DFT results

Calculations on a (110)-oriented surface of zircon-type ThSiO$_4$ (10.1 Å film) with GGA-PBEsol yield an EA of 2.82 eV.

Calculations on the (110) surface of WSiO4 [I41md] (8.7 Å film) with RPBE yield an EA of 4.25 eV.

Calculations on a (001)-oriented surface of α-PbO2-type GeO$_2$ (7.3 Å film) with GGA-PBEsol yield an EA of 5.36 eV.

With GGA-PBEsol, we obtain for a (11$\bar{2}$0)-oriented surface of GaBP$_2$ [R3m, no. 160] (3.5 Å film) an EA of 4.18 eV.

Calculations on a (11$\bar{2}$0)-oriented surface of h-MgO (8.8 Å film) with r²SCAN+D3(BJ) yield an EA of 1.94 eV. Measurements on MgO (Fm-3m) find an electron affinity of 1 eV.

With PW91, we obtain for the (100) surface of θ-Al2O3 [C2/m] (17.4 Å film) an EA of 2.77 eV. As measured, Al2O3 (phase not stated) has an electron affinity of 1 eV.

With PBE+D3, we obtain for the (110) surface of thortveitite-type Cd2As2O7 [C2/m] (16.4 Å film) an EA of 5.40 eV.

With HSE06@PBE, we obtain for a (10$\bar{1}$0)-oriented slab of CdTe (about 12 Å thick) an EA of 3.71 eV.

With GGA-PBEsol, we obtain for a (010)-oriented surface of Sr2PbO4-type SnCd$_2$O$_4$ (14.9 Å film) an EA of 5.41 eV.

With r²SCAN+D3(BJ), we obtain for a 2D form of BiSbSe$_2$Te [R3m, no. 160] (3 layers) (remark: doubtful) an EA of 4.73 eV.

With GGA-PBEsol, we obtain for a 2D form of Ge$_4$H (with Br for the outermost H) an EA of 5.24 eV.

With r2SCAN meta-GGA, we obtain for a (11$\bar{2}$0)-oriented surface of PbMgSeTe [R3m, no. 160] (6.4 Å film) an EA of 3.79 eV.

Calculations on the (100) surface of GaAl4P5 [I-4] (8.6 Å film) with GGA-PBEsol yield an EA of 4.91 eV.

Calculations on a (010)-oriented surface of In$_2$CuAuO$_4$ [C2/m, no. 12] (8.3 Å film) with GGA-PBEsol yield an EA of 4.44 eV.

With HSE06 hybrid DFT, we obtain for the (10-10) surface of hexagonal-diamond Ge [P63/mmc] (10.4 Å film, hydrogen-capped) an EA of 3.33 eV.

Calculations on a (100)-oriented surface of ordered Cd$_{0.6}$Hg$_{0.4}$Te [I$\bar{4}$m2, no. 119] (4.6 Å film) with GGA-PBEsol yield an EA of 3.73 eV.

Calculations on the (11-20) surface of Ga5PAs4 [R3m] (6.0 Å film) with HSE06+D3(BJ) yield an EA of 4.56 eV.

Calculations on the (10-11) surface of C [R-3] (3.9 Å film, hydrogen-capped) with GGA-PBEsol yield an EA of 1.12 eV.

Calculations on a sheet of MoO3 with GGA-PBEsol yield an EA of 6.85 eV.

Calculations on a (001)-oriented surface of rutile-type SiO$_2$ (4.0 Å film) with PBE+D3(BJ) yield an EA of 5.08 eV. When SiO2 (phase not stated) is measured, the electron affinity is 0.9 eV.

With PBE+D3(BJ), we obtain for a sheet of LaOI [P4/nmm] (2 layers) an EA of 3.12 eV.

Calculations on a (010)-oriented surface of ScKBr$_4$ [Cmmm, no. 65] (21.2 Å film) with GGA-PBEsol yield an EA of 4.18 eV.

Calculations on the (100) surface of Sc3GaN4 [I4/mmm] (4.5 Å film) with HSE06 hybrid DFT yield an EA of 1.86 eV.

Calculations on a (11$\bar{2}$0)-oriented surface of CaKCO$_3$F [P$\bar{6}$m2, no. 187] (12.9 Å film) with DFT-LDA yield an EA of 1.80 eV.

With HSE06 hybrid DFT, we obtain for a 2D form of GeC [P6$_3$/mmc, no. 194] (3 layers) an EA of 3.90 eV.

Calculations on a (11$\bar{2}$0)-oriented surface of PbSi$_2$ [P3m1, no. 156] (4.2 Å film) with GGA-PBE yield an EA of 4.31 eV.

With GGA-PBE, we obtain for a (100)-oriented surface of Zn$_4$MgSeTe$_4$ [Imm2, no. 44] (6.5 Å film) an EA of 3.86 eV.

With GGA-PBE, we obtain for a (110)-oriented surface of TaAlO$_4$ [I4$_1$md, no. 109] (9.2 Å film) an EA of 4.92 eV.

Calculations on a (110)-oriented surface of antifluorite Na$_2$Se [Fm$\bar{3}$m, no. 225] (9.7 Å film) with HSE06@PBE yield an EA of 2.35 eV.

With r2SCAN meta-GGA, we obtain for a (010)-oriented surface of In$_3$PAsSb [Imm2, no. 44] (8.7 Å film) an EA of 3.91 eV.

With DFT-LDA, we obtain for a (11$\bar{2}$0)-oriented surface of ordered Ga$_{0.8}$Al$_{0.2}$P [R3m, no. 160] (7.6 Å film) an EA of 4.51 eV.

With GGA-PBE, we obtain for the (11-20) surface of WSiC2 [R3m] (6.2 Å film) an EA of 4.58 eV.